When IrGe4 (P3121) is calculated with r2SCAN, the lattice parameter a is 6.233 Å and the lattice parameter c is 7.805 Å. As measured, IrGe4 (P3121) has a = 6.215, c = 7.784 Å (hexagonal). When Sn on Si's site next to a vacancy of O in α-quartz SiO2 (P3221) (charge -1, spin 1/2, about C1 symmetry, nucleus: O with 1 Si at 1.58 Å and 1 Sn at 2.02 Å, 2.02 Å from the atom with the most spin) is calculated with HSE06, the isotropic hyperfine parameter a for ¹⁷O is -28.3 MHz, the anisotropic ¹⁷O hyperfine coupling constant b (A∥ = a + 2b) is -4.30 MHz, the ¹⁷O quadrupolar coupling constant C_Q is -4.41 MHz, the η_Q is 0.60, the Voronoi spin population of the atom is 0.027 electrons and the atomic s spin population ρ_s (PAW sphere) is 0.003 electrons. We ran r2SCAN+rVV10 on AlCl3 adsorbed on fluorinated α-Al2O3(0001), with 15.3 bridging F per nm² (coverage 0.73 per nm², intact) and found that its shortest nonbonded Al···F distance between adsorbate Al and surface F is 2.62 Å and its largest-magnitude change in Al-Cl bond length on adsorption (signed) is 0.008 Å. We ran harmonic transition-state theory on rev-vdW-DF2 on CH3C(CH3)N* + O* -> CH3C(CH2)N* + OH* on Mo (111) (remark: this method missed its lab check on barriers) and found that its log10 of the forward reaction rate per site in s⁻¹ at unit coverages and 200 °C is 5.5, its log10 of the forward reaction rate per site in s⁻¹ at unit coverages and 300 °C is 6.8, its log10 of the forward reaction rate per site in s⁻¹ at unit coverages and 400 °C is 7.7 and its 300 °C reverse rate constant per site at unit coverages, log10(k/s⁻¹) is 7.5.